First-principles data

IrP3H3 (space group C2/m)
functional: hybrid DFT (HSE06)
calculated least direct gap: 2.68 eV

Na2Cd2O3 (space group I41md)
functional: r2SCAN+U
calculated least direct gap: 1.15 eV

LiF (space group P63/mmc)
functional: hybrid DFT (HSE06)
calculated least direct gap: 10.40 eV
density: 2.56 g/cm³
experimental value: LiF (Fm-3m): band gap = 14.2 eV (single crystal, direct); LiF (cubic, Fm-3m): density = 2.64 g/cm³ (298 K)

BaCrSe3 (space group P21/c)
functional: r2SCAN+rVV10
calculated least direct gap: 0.86 eV